{"formula": "film of Si3Ge(112) (P-4m2) [diamond structure (110)] on ZnSiAs2(110) (I-42d)", "xc": "r2SCAN+rVV10 with HSE06 band edges", "remark": "not checked against measurements", "barrier height for holes going from Si3Ge to ZnSiAs2 [eV]": 0.30, "barrier height for electrons going from ZnSiAs2 to Si3Ge [eV]": -0.57}
{"formula": "Hf(0001) (P63/mmc)/ZrSe3(001) (P21/m) interface", "xc": "r2SCAN+rVV10 with HSE06 band edges", "remark": "this method failed a lab check: a barrier's change between two metals on one substrate", "electron Schottky barrier [eV]": 0.01, "hole Schottky barrier [eV]": 0.94}
{"formula": "YNbO4(010) (C2/c)/Ta2O5(111) (C2/c)", "xc": "r2SCAN+rVV10", "separation work [J/m²]": 1.17, "shortest nearest-neighbor distance across the interface [angstrom]": 2.05, "interfacial dipole [eV]": 0.01}
{"formula": "ZrSi2(021) (Cmcm)/SrTl(110) (Pm-3m)", "xc": "r2SCAN+rVV10", "separation work [J/m²]": 1.63, "shortest nearest-neighbor distance across the interface [angstrom]": 2.60, "interfacial contact potential [eV]": 1.76}
{"formula": "NbPd3/diamond(001) metal-semiconductor junction", "xc": "r2SCAN", "interfacial energy [J/m²]": 4.21}
{"formula": "interface of In0.125Al0.0625Ga0.8125As0.5625P0.375Sb0.0625 with AlAs on GaAs(001)", "xc": "HSE06 + SOC", "barrier height for electrons going from In0.125Al0.0625Ga0.8125As0.5625P0.375Sb0.0625 to AlAs [eV]": -0.026, "barrier height for holes going from In0.125Al0.0625Ga0.8125As0.5625P0.375Sb0.0625 to AlAs [eV]": 0.550, "calculated energy gap of In0.125Al0.0625Ga0.8125As0.5625P0.375Sb0.0625 [eV]": 1.448, "calculated energy gap of AlAs [eV]": 1.971}
{"formula": "a-Si0.9Ba0.1O1.9 deposited on GaN", "xc": "r2SCAN with hybrid band edges", "remark": "a learned potential made the glass", "hole injection barrier [eV]": 1.448}
{"formula": "Pm-3m MgAu(110) on P63mc BeO(11-20)", "xc": "r2SCAN+rVV10", "remark": "this method failed a lab check: work of separation", "separation work [J/m²]": 0.46}
{"formula": "Ni in place of Ti at the interface of TiSi(111) on Si(001)", "case": "1.12×10¹⁴ per cm²", "xc": "HSE06", "remark": "another sort of site lies lower; an idealized interface; the same calculation in r2SCAN failed its lab check", "E_seg (relative to bulk TiSi) [eV]": -1.01, "change in n-type Schottky barrier height (doped − undoped) [eV]": 0.01}
{"formula": "P21/c NdSe2(100) on Fm-3m PrN(100)", "xc": "r2SCAN+rVV10", "separation work [J/m²]": 0.58, "shortest nearest-neighbor distance across the interface [angstrom]": 3.14, "interfacial dipole [eV]": 1.61}
{"formula": "P-3m1 Ti2O(10-10) on Pa-3 MgTe2(100)", "xc": "r2SCAN+rVV10", "remark": "this method failed a lab check: work of separation", "separation work [J/m²]": 2.75}
{"formula": "CuGa2/AlGaSb2(001) metal-semiconductor junction", "xc": "r2SCAN", "interfacial energy [J/m²]": 0.85}
{"formula": "Ta3Nb on amorphous ZrO2", "xc": "r2SCAN", "remark": "a learned potential made the glass; this method failed a lab check: effective work function on HfO₂", "metal gate effective work function [eV]": 3.928}
{"formula": "interface between In(101) and TiO2-terminated SrTiO3(001)", "xc": "r2SCAN+rVV10", "equilibrium interface separation deq [angstrom]": 2.55}
{"formula": "Mg2Cu/CdS(10-10) metal-semiconductor junction", "xc": "r2SCAN", "interfacial energy [J/m²]": -0.82}
{"formula": "interface of Na0.5Ag0.5Ta0.5Sb0.5O3 with KTaO3 on SrTiO3(001)", "xc": "a dielectric-dependent hybrid + SOC", "remark": "this method failed a lab check: barrier for electrons", "barrier height for electrons going from Na0.5Ag0.5Ta0.5Sb0.5O3 to KTaO3 [eV]": -0.789}